Task: estimate the r2SCAN+rVV10 result for the band of the bend of CH bonded to two C and Ru (mixed with the C-C stretch of CH bonded to two C and Ru; the 3rd highest in wavenumber of 6 such; 3 modes per cell) at the reacting site after the step RuCp2 → C10H9Ru* + H* (RuCp2 dissociates at a C-H bond of a ring) on adsorbate-free Ru(0001) (1.0 nm² supercell) (remark: not checked against measurements; the product may have lower forms).
Answer: surface-normal component of the infrared intensity per cell 0.5 km/mol

Q: What does PBEsol + Kubo-Greenwood give for randomly distributed Sn_Al substitutional defects in cubic ruthenium monoaluminide (RuAl) (Pm-3m, No. 221) (mean over directions with stationary atoms, defect-to-lattice-site ratio 11.8:100, or 24% of the aluminum positions) (remark: the extrapolation to zero broadening is over 20% unsure)?
A: The residual resistivity ρ$_{0}$ is 2.8 uOhm cm and the specific residual resistivity of the defects ρ$_{0}$/c is 0.24 μΩ cm per % of sites.

Q: What does DFT-r2SCAN give for Mg diffusion in bulk bcc Mo (remark: this method missed its lab check)?
A: The overall diffusion activation energy (migration plus any defect formation) is 4.31 eV.

Q: What does DFT-HSE06 give for interstitial hydrogen near the interface between Al$_{2}$O$_{3}$ and Ge(001) (2.2 Å into the Ge from interface 2, the lower (001) face of Ge against Al2O3, bonded to 1 O at charge +1, bonded to 1 Ge at charge -1) (remark: one site in one model; one charge is only metastable; its depth differs with its charge; this method missed its lab check; includes rebonding)?
A: The ε$_{vert}$(0→+1) − E$_{V}$(Ge) is 0.21 eV, the E$_{rel}$ (q: 0 → +1, after the vertical transition) is 1.47 eV and the ΔQ between the relaxed geometries of charge states +1 and 0 is 9.2 amu^½ Å.

Q: What does HSE06 on r2SCAN geometries give for substitutional Mg on the Si site at the Si-core 30° Shockley partial in the basal plane of hexagonal carborundum (SiC) (P6$_{3}$mc, No. 186) (4H polytype, Burgers vector 1/3⟨1-100⟩, line along ⟨11-20⟩, glide plane (0001), core structure: glide set, with its core atoms paired along the line, one defect per 12.3 Å of line) (remark: the same calculation in r2SCAN missed its lab check in Si)?
A: The binding energy to the dislocation (positive = attractive) for a mid-gap Fermi level, charge state 0 at the core and -2 in the bulk is 1.58 eV, the defect–dislocation interaction energy at defect charge q = 0, with attraction counted as positive is 2.89 eV and the defect–dislocation interaction energy at defect charge q = -2, with attraction counted as positive is 0.77 eV.

Q: What does r2SCAN+rVV10 give for ZrO$_{2}$:In (Pca2₁, 6.25% cation-site substitution, 1.56% of O sites vacant for charge balance) ((001) epitaxial film, biaxial strain of 0%, alloy modelled by one Zr$_{30}$In$_{2}$O$_{63}$ SQS, spatially uniform switching where the spacer layers turn polar and the polar layers turn into spacers)?
A: The volume per cation site at the transition state is 34.08 Å³ and the calculated band gap E$_{g}$ (at the transition state) is 4.04 eV.

Q: What does HSE06-D3(BJ) on r2SCAN+rVV10 geometries give for a HfSSe (S-Hf-Se from the bottom) on SnS$_{2}$ bilayer sliding from AbC AcB to AbC BaC stacking (stacking notation starts at the bottom, capitals mark anions, common in-plane lattice imposed on the layers) (remark: not checked against measurements)?
A: The change in the electrostatic potential discontinuity, top-side minus bottom-side vacuum is -19.6 mV and the out-of-plane 2D switchable polarisation (magnitude of ΔP$_{z}$/2) is 0.087 pC/m.

Q: What does harmonic transition-state theory on r2SCAN+rVV10//rev-vdW-DF2 give for SiBr$_{2}$* → SiBr* + Br* on Si-terminated ZrSi$_{2}$(021) (c < a < b) (remark: the same calculation in rev-vdW-DF2 missed its lab check on barriers)?
A: The 200 °C forward rate constant, log10(k/s⁻¹) is 9.6, the 300 °C forward rate constant, log10(k/s⁻¹) is 10.1, the 400 °C forward rate constant, log10(k/s⁻¹) is 10.5, the log₁₀(k_−1/s⁻¹), reverse step, per site with θ = 1 for each reacting adsorbate, T = 300 °C is 1.3 and the log10 γ at 300 °C, γ = reaction probability per gas-surface collision is 0.0.

Q: What does DFT-r2SCAN give for rock salt AlN with As on 4.17% of the anion sites (stress-free, Al48N46As2 cell) (remark: the same calculation in r2SCAN+rVV10 missed its lab check)?
A: The energy above the wurtzite phase is 470.8 meV per formula unit.

Task: estimate the ωB97M-V//ωB97X-D3(BJ) result for an intermediate along the protonolysis pathway Rh(CH$_{2}$CHCH$_{2}$)(CO)$_{2}$(g) + PH$_{3}$(g) → Rh(PH$_{2}$)(CO)$_{2}$(g) + CH$_{3}$CHCH$_{2}$(g) (S = 0, its only reacting bonds being the original Rh–C and the newly formed Rh–P) (remark: not checked against measurements).
Answer: enthalpy relative to the separated reactants at 298 K 25.0 kJ mol⁻¹

Q: What does RPBE//rev-vdW-DF2 give for CH$_{3}$CH$_{2}$C adsorbed on Al/Cu-terminated η2-CuAl(001) (axes b < c < a) (remark: the same calculation in rev-vdW-DF2 missed its lab check)?
A: The E$_{f}$ (vs. CH$_{4}$(g), H$_{2}$(g)) is 3.49 eV.

Q: What does r2SCAN+rVV10 give for a surface Cu atom (bonded to H and 7 Cu; level with the adsorbate-free surface's top heavy atom; one of 2 alike) beside the adsorbed product of the step H2 → H* + H* (H2 dissociates at a bond to H) on adsorbate-free Cu(110) (surface coverage 0.93 nm⁻²) (remark: the product may have lower forms)?
A: The d(Cu–H) is 1.61 Å, the shortest Cu–Cu bond length is 2.47 Å and the longest Cu–Cu bond is 2.55 Å.

Q: What does HSE06 on r2SCAN geometries give for the F-43m InSb host with sulfur incorporated at 6.25% of the antimony lattice positions (9.0×10²⁰ cm⁻³) (ordered doping with neutral centers, lattice parameters constrained to undoped r2SCAN+rVV10 values, excluding spin-orbit coupling) (remark: not checked against measurements)?
A: The spectral weight of the unfolded band at the Fermi surface is 66 %, the S band character at E$_{F}$ is 5.5 % and the percentage contribution of the replaced atom to the undoped band at the Fermi level is 3.0 %.

Q: What does r2SCAN+rVV10 give for the band of the C-C stretch of CH bonded to two C and Hf (the lower in wavenumber of 2 such; one mode per cell) at the reacting site after the step N-H* + HfCp(NMe2)3 → N-Hf(C5H5)(NMe2)2* + HNMe2 on β-Si$_{3}$N$_{4}$(0001) with 6.0 NH$_{2}$/nm² and 6.0 NH/nm² (1.5 nm² supercell) (remark: such values missed their lab check in r2SCAN+rVV10; the product may have lower forms)?
A: The ω$_{harm}$ is 1152 cm⁻¹ and the harmonic frequency with H replaced by D is 1093 cm⁻¹.

Q: What does r2SCAN molecular dynamics give for one impact of a neutral 5 eV Cl atom on pristine monoclinic HfO$_{2}$(-111) (normal incidence, impact line 0.80 Å from an O atom 1.2 Å below the top and 1.59 Å from a Hf atom 1.2 Å below the top, slab at 0 K, at peak force on the projectile) (remark: one trajectory, not a mean)?
A: The net force on the projectile is 10.0 eV/Å, the projectile distance to the closest hafnium atom is 2.08 Å and the depth of the projectile relative to the highest host atom (positive below, negative above) is -0.18 Å.

Task: estimate the r2SCAN+rVV10 result for a parallel bilayer of GaSe-type InS on ZrSe2 with its upper layer shifted 1/6 of the cell's long diagonal from AbC CaaC stacking (notation read upward, anions as capital letters, coherently strained to a shared lattice, AbC-AbbA at 1/3) (remark: not checked against measurements).
Answer: energy relative to AbC AbbA stacking 52.42 meV per unit cell, d$_{int}$ (distance between the layers' facing atomic planes) 3.434 Å and potential step ΔV (upper minus lower vacuum) 54.1 mV